DFT (r2SCAN) run on SrMg₂Au₂Ga₂ (space group R-3m) finished: principal EFG component Vzz at the Sr site = -0.82 ×10²¹ V/m², strontium electric field gradient (EFG) asymmetry parameter = 0.00, modulus of the strontium nuclear quadrupole coupling e²Qq/h = 6.05 MHz, Sr NQR frequency ν_NQR (highest line) = 1.01 MHz, principal EFG component Vzz at the Mg site = 0.24 ×10²¹ V/m², magnesium electric field gradient (EFG) asymmetry parameter = 0.00
r2SCAN+rVV10 run on LiScPaSe₄ (space group Imma) finished: mean atomic volume = 27 A^3/atom
DFT (r2SCAN) run on Mg₄NiGa₃ (space group Pmm2) finished: elastic modulus c44 = 60.1 GPa, elastic modulus c55 = 19.4 GPa, elastic modulus c66 = 37.5 GPa
DFT (r2SCAN) run on Cu₃Si (tricopper silicide) (space group Fm-3m) finished: interband ε2 at 3 eV = 17, interband ε2 at 5 eV = 7.0
DFT (r2SCAN) run on Y₂MnN₃ (space group Immm) finished: electron effective mass me* along the a direction = 0.66 m_e, electron effective mass along c = 0.73 m_e, electron effective mass along b = 1.6 m_e
r2SCAN+rVV10 run on SrAgCl₄ (space group Pmmn) finished: ωp = 2.29 eV, vF,rms = 6.62 ×10⁵ m/s, ρλ = 61.8 ×10⁻¹⁶ Ω m², plasma frequency along the direction where it is lowest = 0.22 eV, highest plasma frequency ωp in any direction = 3.96 eV, ρ × λ (best axis) = 20.8 ×10⁻¹⁶ Ω m²
DFT (r2SCAN) run on Mg2Ag6Al (space group P42/mnm) finished: mean atoms-in-molecules (AIM) charge on Mg = 1.59 e, mean atoms-in-molecules (AIM) charge on Ag = -0.70 e, mean atoms-in-molecules (AIM) charge on Al = 1.02 e
DFT (r2SCAN) run on Ca8PdAu2 (space group C2/m) finished: E_f = -0.5 eV/atom
DFT (r2SCAN) run on Ti₂ZnGe₃ (space group Amm2) finished: E_f = -0.4 eV/atom
DFT (r2SCAN) run on Ni₂CuAuN (space group P4/mmm) finished: Ni–N nearest-neighbor distance = 1.89 angstrom, Cu–N nearest-neighbor distance = 1.97 angstrom, Cu–Au nearest-neighbor distance = 2.67 angstrom
r2SCAN+rVV10 run on C₄H₄BrCu₃N₆ (space group P-1) finished: density of states effective mass for electrons = 3.4 m_e, conduction band effective density of states Nc at room temperature = 1.6e+20 cm^-3, energy of the next conduction band above the lowest one = 0.06 eV, hole effective mass = 24 m_e, mdh* = 8.5 m_e, valence band effective density of states Nv at room temperature = 6.2e+20 cm^-3
DFT (r2SCAN) run on MgZr₃O (space group Pm-3m) finished: bulk modulus K = 123 GPa